Crystal; Space group; Method; Hole effective mass along the b axis [mₑ]; m*_h (22° off [101]) [mₑ]
Br6 Mn2 V1; C2/m; r²SCAN+U+rVV10; 3.4; 9.7